DFT results

formula & symmetry & system & method & remark & substitution energy [eV] \\
\hline
HfNi4Al3 & P4/mmm & Cd substituting for Al (site 3 of 3), 1 in 12 & PET-OMat-S (machine-learned potential) & - & 1.35 \\
B4P2AsSb & P-4m2 & substitutional S on the As site (SAs), 1 in 8 & PBEsol & doubtful & 0.86 \\